| compound | symmetry | functional | formation energy [eV/atom] | experimental value |
|---|---|---|---|---|
| HfO₂ (hafnium oxide) | Pca2₁ | r2SCAN | -3.78 | HfO2 (phase not stated): formation enthalpy -1113.7 kJ/mol |
| ordered MnSn₀.₅Ge₀.₅ | P-6m2 | r2SCAN | -0.03 | - |